Computed values

Formula & Space group & Case & Theory & Integrated spin density summed over all B sites [electrons] & Integrated spin density summed over all C sites [electrons] & Integrated spin density summed over all N sites [electrons] \\
\hline
BN & F-43m, no. 216 & boron-site carbon neighboring boron-site carbon (C(B)–C(B)), q = +1, S = 1/2, approximate Cs symmetry & DD-PBE0 on HSE06 geometries & 0.15 & 0.61 & 0.24 \\